beta-trisilicon tetranitride, pair made of a C-for-Si substitution and O at an interstitial site (C_{Si}–O_{i}), charge -1, spin 1/2, about C1 symmetry, nucleus: N with 2 Si at 1.71 Å, with the most spin | r²SCAN on HSE06 geometries (remark: this charge is never the stable one; in a test radical the isotropic part was over 25% off the all-electron value) | isotropic part of the nitrogen-14 hyperfine tensor 47.2 MHz | ¹⁴N dipolar HFCC A_dip (A∥ = A_iso + 2A_dip) 36.3 MHz